Simulation summary

At the MACE-MPA-0 (machine-learned potential) level, Sr2ZrTiO6 [P4/mbm] shows a highest phonon frequency at q = 0 for the cell used in the calculation of 794.7 cm⁻¹ and an E − E(I4/m ordering) of -0.474 meV/atom.